Simulation summary

When solid Ga(C12H22N3)H2 (C12H22N3 has SMILES CN(C)Cc1ccc(CNC(C)(C)C)[n-]1) (molecular crystal, space group C2/c, Z = 4 in the primitive cell, hypothetical structure based on the Al analogue) is calculated with rev-vdW-DF2 (remark: this method missed its lab check on differences between like compounds; this functional's sublimation energies depend on the pseudopotentials), the static sublimation energy (no vibrations) is 121.5 kJ/mol, the sublimation enthalpy at 298 K (estimated as the static energy minus 2RT) is 116.5 kJ/mol, the energy to separate the crystal into unrelaxed molecules is 129.6 kJ/mol and the energy change of a free molecule on relaxing from its shape in the crystal is -8.1 kJ/mol. When an O atom (bonded to 3 In and 1 Ga; 3.08 Å from the defect) at an O vacancy (charge 0; the missing O was bonded to 1 In, 1 Ga and 1 Zn; nearest metals Ga at 1.8 Å, In at 2.1 Å, Zn at 2.4 Å, Ga at 2.8 Å and Ga at 3.2 Å) in amorphous form of InGaZnO4 is calculated with r²SCAN (remark: such values missed their lab check; a learned potential made the glass; it may ionize in a larger cell), the quadrupole coupling C_Q of ¹⁷O is -1.13 MHz and the field-gradient asymmetry η is 0.74. When an H atom in an interstitial position near the boundary between nitrided SiO2 and 4H-SiC polar faces (in a-SiO2 at a distance of 3.5 Å from interface 1, where the 4H-SiC (0001) Si face meets nitrided SiO2, attached to 1 O when q = +1 and 1 Si when q = -1) is calculated with HISS (remark: one site in one model; its depth differs with its charge; the same calculation in HSE06 missed its lab check), the effective correlation energy U (charge 0) is -1.18 eV. When [SbCl6]- (solvent: water) (singlet octahedral complex) is calculated with B3LYP-D4/C-PCM with no outer waters, the bond length from Sb to Cl is 2.430 Å. We ran r2SCAN+rVV10 on Mo_4 on the (101) surface of α-cristobalite SiO2 bearing 4.9 Cl atoms per nm² (most stable isomer not lying flat on the surface) and found that its shortest Mo-Mo distance within the cluster is 2.19 Å, its shortest distance to a surface O atom is 2.24 Å, its net Bader charge on the cluster is 0.92 e, its net Hirshfeld spin moment on the cluster is 0.1 μB and its adhesion energy against the free cluster frozen in this shape (positive if bound) is 2.31 eV. When a defect pair of a H interstitial and a Ga monovacancy (H_{i}–V_{Ga}) in wurtzite gallium(III) nitride (No. 186) (ground-state configuration in each charge state) is calculated with r²SCAN (remark: not checked against measurements), the transition level above valence band (-1/-2) is 1.31 eV, the pressure coefficient of the transition level's height above the valence band (-1/-2) is 2 meV/GPa and the pressure coefficient of the transition level's depth below the conduction band (-1/-2) is 34 meV/GPa. When the F–K pair (neutral atoms, isolated) (different orbitals for different spins, lowest state found) is calculated with scalar-relativistic r2SCAN, the net number of unpaired spins (0.45 Å apart) is 2, the net number of unpaired spins (0.5 Å apart) is 2, the net number of unpaired spins (0.6 Å apart) is 0.00, the net number of unpaired spins (0.7 Å apart) is 0.00, the net number of unpaired spins (0.8 Å apart) is 0.00 and the net number of unpaired spins (0.9 Å apart) is 0.00. We ran r2SCAN+rVV10 on hydroxylated α-Al2O3(0001) (15.3 bridging OH per nm²) with adsorbed W(CO)6 (not dissociated, surface concentration 0.73E14 cm-2) and found that its net Bader charge on the adsorbate is -0.01 e and its vacuum level shift on adsorption is -0.13 eV. We ran ωB97M-V//ωB97X-D3(BJ) on the gas-phase dissociative electron attachment e⁻ + ZnMeBr → ZnMe⁻ + Br (remark: not checked against measurements) and found that its thermochemical threshold energy at 0 K is 3.26 eV. We ran PBE0-D3(BJ)//ωB97X-D3(BJ) on dissociative electron attachment to gas-phase SiH(SH) forming SH⁻ and SiH (remark: not checked against measurements) and found that its thermochemical threshold energy at 0 K is 1.62 eV. When the Cr–Te pair (neutral atoms, isolated) (different orbitals for different spins, lowest state found) is calculated with scalar-relativistic r2SCAN, the net number of unpaired spins (0.4 Å apart) is 2, the net number of unpaired spins (0.45 Å apart) is 4, the net number of unpaired spins (0.5 Å apart) is 2, the net number of unpaired spins (0.6 Å apart) is 2, the net number of unpaired spins (0.7 Å apart) is 2 and the net number of unpaired spins (0.8 Å apart) is 2. We ran r2SCAN+rVV10 on single aluminum adatom on an unsupported perfect monolayer of h-BN (at the energy maximum along the penetration reaction coordinate) and found that its distance from the sheet's mid-plane is 1.44 Å, its Bader charge of Al is 1.87 e, its Hirshfeld moment of Al is 0.42 μB, its net spin moment is 1 μB, its shortest Al-N distance is 1.90 Å and its shortest Al-B distance is 2.08 Å. We ran r2SCAN-D4//ωB97X-D3(BJ) on the reaction VO2F(g) + e⁻ → VO2(g) + F⁻(g) (remark: not checked against measurements) and found that its thermochemical threshold energy at 0 K is 2.58 eV. We ran r2SCAN+rVV10 on single Ti atom on unsupported 1H-phase MoSe2 monolayer with a Mo vacancy and three of the Se atoms bonded to it also missing, cut from the upper face (adsorbed state reached from the upper face, periodic substrate layer of 77 atoms) and found that its highest filled level relative to the vacuum (on the atom's side) is -5.44 eV and its lowest empty level relative to the vacuum (on the atom's side) is -4.84 eV. When P42/mnm SnO2 containing 8.6×10²⁰ Ta atoms/cm³ in place of 3.12% of the Sn atoms (regularly spaced neutral dopants, constrained to the pristine r2SCAN cell, no SO coupling) is calculated with TASK on r2SCAN geometries (remark: not checked against measurements), the band velocity relative to the undoped band's (corrected for the array's band folding, at the Fermi surface) is 0.95, the spectral weight kept by the unfolded band (at the Fermi surface) is 94 %, the share of the band on Ta (at the Fermi surface) is 1.6 % and the share of the band on the replaced atom before doping (at the Fermi surface) is 1.7 %. When the elementary step N(CH3)2* → CH3NCH2* + H* at the Al/Co-terminated (110) surface of CoAl is calculated with harmonic transition-state theory on r2SCAN+rVV10//rev-vdW-DF2 (remark: the same calculation in rev-vdW-DF2 missed its lab check on barriers; the slab's lower magnetic state isn't used), the log10 of the forward rate constant in s⁻¹ (200 °C) is 11.1, the log10 of the forward rate constant in s⁻¹ (300 °C) is 11.5, the log10 of the forward rate constant in s⁻¹ (400 °C) is 11.8 and the log10 of the backward rate constant in s⁻¹ (300 °C, per site at unit coverages) is 1.5.